DFT (PBEsol) run on CaLa₂RuO₆ (P2₁/c), neutral La self-interstitial (Laᵢ), 40 atoms/cell finished: total spin moment per cell = 5 μ_B, maximum site-projected spin moment = 1.148 μ_B